Within r²SCAN, an extra W atom in amorphous LaAlO3 (charge 0, mean over cells' lowest sites) (remark: this method missed its lab check; a learned potential made the glass) is found to have a dNN of W of 1.83 angstrom.